Formula  System  Functional  Remark  Result
0.50 ML O/W(110) in the (2×1) phase (3-fold hollow sites)  reaction Hf(NMe2)4 → Hf(NMe2)3* + NMe2* (Hf(NMe2)4 = tetrakis(dimethylamido)hafnium) at a full inhibitor layer of aniline (bound by aniline → C6H6N* + ½ H2; 3.5 per nm²), 1.70 nm² supercell  optB88-vdW//r²SCAN+rVV10  not checked against measurements; the inhibitors move aside, over an unknown barrier  energy change of reaction from isolated reactants to adsorbed products 0.55 eV
bare TiN(100)  reaction ZrCp(NMe2)3 → Zr(C5H5)(NMe2)2* + NMe2* (ZrCp(NMe2)3 = (cyclopentadienyl)tris(dimethylamido)zirconium), 1.16 nm² cell  r²SCAN+rVV10  a structure isn't fully relaxed; crowded by its periodic images  Zr–N separation at the saddle point for the bond that breaks 3.66 Å; lower limit on the imaginary-mode wavenumber at the TS 177 cm-1; ZPE correction to the transition-state energy, relative to the separated reactants 0.11 eV
a-HfO2 (6.7 OH/nm²)  HfI4 adsorbed on a full inhibitor layer of (dimethylamino)trimethylsilane (bound by SiMe3(NMe2) + H* → SiC3H9* + C2H7N; 2.5 per nm²), 10 Pa gas pressure, 1.19 nm² cell  transition-state theory on r²SCAN+rVV10  not checked against measurements; one patch of a glass that a learned potential made; with estimated vibrations  common logarithm of the fraction of sites occupied by the intact molecule at equilibrium at 250 °C, disregarding reactions -5.2
wurtzite CoO(0001) with 5.7 bridging OH per nm² (a model of cobalt's native oxide)  tricarbonyl(trimethylenemethane)ruthenium adsorbed on a full inhibitor layer of butylphosphonic acid (bound by BuPO3H2 → PC4H10O3* + H*; 2.8 per nm²), less one molecule per cell,, 1.40 nm² cell  r²SCAN+rVV10  -  nearest-neighbour distance from the molecule's H to surface O 2.40 Å; h(Ru) of the precursor above the uppermost heavy atom of the unperturbed layer -1.5 Å; net molecular charge in the adsorbed state (Bader partitioning) -0.02 e
bare ruthenium(0001)  HfCl4 adsorbed on a full inhibitor layer of 1-hexene (bound by BuCHCH2 → C6H11* + ½ H2; 4.4 per nm²), less one molecule per cell,, 1.57 nm² supercell  transition-state theory on rev-vdW-DF2//r²SCAN+rVV10  not checked against measurements; it binds more strongly between the inhibitors; rates may be too high at low temperature; with estimated vibrations  Arrhenius E_des for intact molecular desorption at 250 °C 0.48 eV; log10(k_des/s⁻¹) for molecular desorption at 150 °C 10.7; log10(k_des/s⁻¹) for molecular desorption at 250 °C 11.8; log10(k_des/s⁻¹) for molecular desorption at 350 °C 12.6
bare molybdenum(110)  MoCl5 adsorbed on a full inhibitor layer of benzoic acid (bound by PhCOOH → C7H5O2* + ½ H2; 2.0 per nm²), less one molecule per cell,, 1.54 nm² supercell  r²SCAN+rVV10  the adsorbed precursor has a lower state, perhaps behind a barrier  smallest adsorbate–substrate Mo–Mo separation 2.51 Å; h(Mo) of the precursor above the uppermost heavy atom of the unperturbed layer -0.3 Å; net molecular charge in the adsorbed state (Bader partitioning) -2.12 e
bare copper(111)  reaction [C6H6O3P]* + HfCl4 → Cl* + [C6H6O3P]HfCl3* at a full inhibitor layer of phenylphosphonic acid (bound by PhPO3H2 → PC6H6O3* + ½ H2; 4.7 per nm²), 1.48 nm² supercell  rev-vdW-DF2//r²SCAN+rVV10  not checked against measurements; includes a rearrangement of the surface  energy change of reaction from isolated reactants to adsorbed products 0.62 eV
Si0.5Ge0.5(100)-(2×1), with one H on each dimer atom versus amorphous SiO2 with 4.1 OH per nm²  initial uptake of tetrakis(ethylmethylamido)hafnium with no inhibitor, precursor at 10 Pa  transition-state theory on ωB97M-V//r²SCAN+rVV10 (no better than guessing on published processes)  r2SCAN+rVV10 missed its lab check on sticking probabilities; first steps on ideal surfaces, not a film's selectivity; one patch of a glass that a learned potential made; the slab has a lower form; this approach missed its lab check on selectivity; uptake on SiO2 may be too high  log10 of the uptake rate on H-terminated SiGe over that on SiO2 at 150 °C -2.3; log10 of the uptake rate on H-terminated SiGe over that on SiO2 at 250 °C -3.1; log10 of the uptake rate on H-terminated SiGe over that on SiO2 at 350 °C -3.6